{"formula": "gas-phase reaction LaCp2(SiH3) → LaCp2 + SiH3", "xc": "ωB97M(2)//PBE0-D3(BJ)", "remark": "not checked against measurements", "bond dissociation enthalpy at 298 K [kJ mol⁻¹]": 252.7}
{"formula": "monoclinic (P21/c) Hf0.5Zr0.5O2 with Ba on 9.38% of the cation sites and compensating vacancies on 4.69% of the O sites", "case": "stress-free, one quasi-random Zr15Hf14Ba3O61 cell", "xc": "PBEsol", "remark": "not checked against measurements", "mean optical dielectric constant": 5.04}
{"formula": "4H-SiC", "sg": "P63mc", "case": "vacancy of C next to interstitial H, 4H polytype, charge 0, spin 1/2, on the quasi-cubic site of C, about Cs symmetry, nucleus: Si with 1 H at 1.56 Å and 3 C at 1.86 to 1.88 Å, 3.26 Å from the atom with the most spin", "xc": "DD-PBE0 on HSE06 geometries", "spin density integrated over the atom's Voronoi cell [electrons]": 0.116}
{"formula": "amorphous InGaZnO4 with a low mass density of 5.53 g cm⁻³", "case": "O atom (bonded to 3 In and 1 Zn at 1.95 to 2.46 Å), defect-free quenched configuration #1", "xc": "HSE06 on r2SCAN geometries", "remark": "such values missed their lab check; a learned potential made the glass", "¹⁷O C_Q [MHz]": 2.71}
{"formula": "gas-phase reaction BH2(NHtBu) → BH + tBuNH2", "xc": "transition-state theory on ωB97M(2)//PBE0-D3(BJ)", "remark": "not checked against measurements; the saddle lies below the separated products; the program warned about an electronic state", "decadic logarithm of k∞ in s⁻¹ at a temperature of 200 °C": -37.7, "decadic logarithm of k∞ in s⁻¹ at a temperature of 300 °C": -28.0, "decadic logarithm of k∞ in s⁻¹ at a temperature of 400 °C": -21.2}
{"formula": "substitution step from [Ta(HPO4)(OH)3(H2O)2] + H3PO4 to [Ta(H2PO4)2(OH)3(H2O)] + H2O in water", "case": "ligand, in any protonation state: phosphate", "xc": "ωB97M-V/SMD//B3LYP-D4 with no outer waters", "remark": "not checked against measurements, and ωB97M-V/SMD's mean absolute error on binding constants is 8.1 log units", "log K at 25 °C": 8.5, "standard-state reaction Gibbs free energy (25 °C) [kJ mol⁻¹]": -48.7}
{"formula": "single gas-phase pair of neutral Ca and Pd atoms", "case": "state: lowest found, energy reference: free atoms", "xc": "scalar-relativistic MP2", "remark": "not checked against measurements", "interaction energy at a separation of 1.3 Å [eV]": 27.25, "interaction energy at a separation of 1.4 Å [eV]": 16.03, "interaction energy at a separation of 1.5 Å [eV]": 8.895, "interaction energy at a separation of 1.6 Å [eV]": 4.468, "interaction energy at a separation of 1.8 Å [eV]": 0.156, "interaction energy at a separation of 2 Å [eV]": -1.401}
{"formula": "a-SiO2 with a low mass density", "case": "one Xe atom, bottleneck geometry for a single cell: centre to nearest atom of the empty glass 2.88 Å, ring composition 10 Si and 10 O, shortest guest–glass separation Xe···O 3.08 Å", "xc": "r2SCAN+rVV10", "remark": "the glass is a bond-switching model; the top is approximate, as no saddle converged", "hop distance over the barrier [Å]": 6.7, "net displacement of the most displaced host atom in the barrier-crossing event [Å]": 0.2, "Em of that single hop from its higher-energy site (coarser settings) [eV]": 0.53, "diffusion barrier of that individual hop from its more stable site, with coarser settings [eV]": 0.58}
{"formula": "P42/nmc-phase HfO2 (tetragonal)", "case": "lattice-matched to the polar phase's (011) plane under -3% biaxial strain, in its own preferred orientation by energy", "xc": "r2SCAN+rVV10", "remark": "the tetragonal cell is distorted, and is tetragonal only on average", "V/N_cation [Å^3]": 34.49, "average in-plane normal stress, (σ1 + σ2)/2, tension positive [GPa]": 0.7}
{"formula": "polar o-phase of Hf0.5Zr0.5O2 (Pca2₁)", "case": "film orientation (111), biaxial strain 0%, one Hf16Zr16O64 SQS, switching path: uniform, via Pbcm, oxygen through the cation planes", "xc": "r2SCAN", "remark": "the same calculation in r2SCAN+rVV10 missed its lab check; real films switch at far lower fields", "intrinsic Ec from the steepest slope of the path (forward) [MV/cm]": 16.5, "backward-switching intrinsic Ec, from the steepest gradient of the energy–polarization path [MV/cm]": 16.6}
{"formula": "Al3V", "sg": "I4/mmm", "case": "Al-V divacancy, D022 structure", "xc": "r2SCAN", "remark": "not checked against measurements; a lower path may exist; uses lower magnetic states in which it wasn't relaxed", "activation volume of migration along the c axis [Å^3]": 4.3, "harmonic TST attempt frequency (Vineyard) for hops along c [THz]": 170, "absolute value of the imaginary vibrational frequency at the transition state for the jump along the c axis [THz]": 3.1}
{"formula": "C", "sg": "Fd-3m", "case": "fluorine interstitial defect (F_i), optimal growth conditions for doping, F at -2.54 eV on a chemical-potential scale where the pure element is 0", "xc": "r2SCAN with HSE06 band edges", "remark": "a lower state may be missing; not checked against measurements", "energy of formation for net charge +1 with the electron chemical potential at the VBM [eV]": 10.56, "energy of formation for net charge 0 with the electron chemical potential at the VBM [eV]": 13.95, "ΔHf (EF = E_VBM + Eg/2) [eV]": 13.21}
{"formula": "NH2 adsorbate on a bare m-ZrO2(-111) slab", "case": "associative (non-dissociative) adsorption at 0.75 nm⁻²", "xc": "rev-vdW-DF2//r2SCAN+rVV10", "remark": "not checked against measurements", "E_ads (negative for stable adsorption) [eV]": -1.24}
{"formula": "hydroxylated (0001) surface of α-Al2O3 with a bridging OH coverage of 15.3 per nm²", "case": "ordered monolayer of the aminosilane C16H21NSi (O-H* + R-SiMe2(NMe2) → O-SiMe2R* + HNMe2, R = biphenyl-4-yl), coverage 3.41 molecules nm⁻², 2 per surface cell", "xc": "r2SCAN+rVV10 on rev-vdW-DF2 geometries", "remark": "this kind of calculation missed its lab check; such changes were mostly too negative; includes a rearrangement of the surface", "change in work function after coating, taken as the vacuum-level step with band bending neglected [eV]": 0.75}
{"formula": "Al interstitial in a-Al3O3N", "case": "averaged over cells with only the lowest-energy site of each counted", "xc": "r2SCAN+rVV10 on r2SCAN geometries", "remark": "not checked against measurements; a learned potential made the glass; a charge between them is left out, as it didn't stay on the guest", "transition level ε(+/3+) measured from the VBM [eV]": 2.34}
{"formula": "additional O atom in a-Ir45Ta55", "case": "in one cell, at the highest saddle of the easiest endless path, with nearby atoms Ta 2.01, Ta 2.04, Ta 2.12, Ir 2.21 Å away, without zero-point energy", "xc": "RPBE on rescaled r2SCAN geometries", "remark": "not checked against measurements; for H in metallic glasses such barriers are mostly above the measured ones; a learned potential made the glass", "per-atom activation energy of the permeation coefficient with spin-triplet O2 gas as the reference [eV]": -0.91}
{"formula": "O vacancy in the vicinity of the a-InGaZn4O7/a-Al2O3 interface", "case": "at a depth of 5.2 Å in amorphous Al2O3 from interface 1", "xc": "HISS", "remark": "one site in one model; one charge is only metastable; a nearby site is lower; a lower state of another sort isn't counted; includes a wider rearrangement of the stack; a lower structure may be missing; the same calculation in HSE06 missed its lab check", "trap energy ET − EV for the +2/0 transition, with respect to the a-InGaZn4O7 valence band [eV]": 4.69}
{"formula": "ZnMe2 adsorbed on Ir(111), with a quarter layer of O in fcc hollows (2×2)", "case": "coverage 0.98 per nm², reacted: split into ZnCH3 (on Ir) and CH3 (on Ir), 1 Zn-C bond opened", "xc": "vdW-DF2", "remark": "not checked against measurements", "energy of reactive adsorption from the gas phase, negative for exothermic adsorption [eV]": -1.44}
{"formula": "Pca2₁ HfO2 with 3.12% Sr on cation sites, compensated by vacancies on 1.56% of O sites", "case": "polar-phase (111) in-plane lattice, ε∥ = +1%, this phase in its lowest-energy epitaxial orientation, single quasirandom Hf31SrO63 supercell", "xc": "r2SCAN+rVV10", "V/N_cation [Å^3]": 33.75, "average in-plane normal stress, (σ1 + σ2)/2, tension positive [GPa]": 3.6}
{"formula": "the gas-phase ligand exchange NbI5 + SiH2Cl2 → NbClI4 + SiH2ClI", "xc": "transition-state theory with Eckart tunneling on ωB97M-V//ωB97X-D3(BJ)", "remark": "not checked against measurements", "log10 k at 100 °C (high-pressure limit, k in cm³ molecule⁻¹ s⁻¹)": -26.1, "log10 k at 200 °C (high-pressure limit, k in cm³ molecule⁻¹ s⁻¹)": -23.9, "log10 k at 300 °C (high-pressure limit, k in cm³ molecule⁻¹ s⁻¹)": -22.4, "log10 k at 400 °C (high-pressure limit, k in cm³ molecule⁻¹ s⁻¹)": -21.3}
{"formula": "NH2 adlayer on Si-terminated C54-TiSi2(111)", "case": "slab area 1.36 × 10⁻¹⁴ cm² per cell", "xc": "RPBE//rev-vdW-DF2", "remark": "not checked against measurements", "adsorbate formation energy averaged over the layer, 0.7 nm⁻², with chemical potentials set by NH3(g) and H2(g) [eV]": -0.32}
{"formula": "Si3N4", "case": "Si primary knock-on atom (PKA), β-Si3N4 lattice, 182 atoms, T = 0 K, one run, 35.7 eV primary knock-on atom with 4 bonds to N, launched about 3° off [10-10] at 51° to the vector to a bonded neighbour, aimed to miss the Si atom 2.8 Å ahead by 1.1 Å", "xc": "r2SCAN molecular dynamics", "number of surviving N vacancies": 0.00, "number of surviving Si vacancies": 1, "number of displaced atoms remaining (interstitial, off-site or antisite)": 1, "number of same-species replacements": 0.00, "final distance of the primary recoil atom from its original lattice site [Å]": 2.9}
{"formula": "O₂Si≡Si• centre near the SiO2/Si(110) interface", "case": "1.4 Å into the amorphous SiO2 from interface 1, total charge -1, reaction: Si-H + H in a bond of the channel → bare Si + H2", "xc": "HSE06", "remark": "one path at one site in one model; the bonds that change differ from those named; the products have a lower arrangement; this method missed its lab check", "energy of the final state relative to the neutral dangling bond alone, H2 in the gas and an electron at the conduction edge of Si [eV]": 0.93}
{"formula": "intermediate of the gas-phase oxidative addition Ru(C2H5)Cp(CO) + H2 → RuH2(C2H5)Cp(CO)", "case": "S = 0, new bonds formed and old bonds not yet broken", "xc": "ωB97M-V//ωB97X-D3(BJ)", "remark": "not checked against measurements", "H − H(separated reactants) at 298 K [kJ mol⁻¹]": -37.7}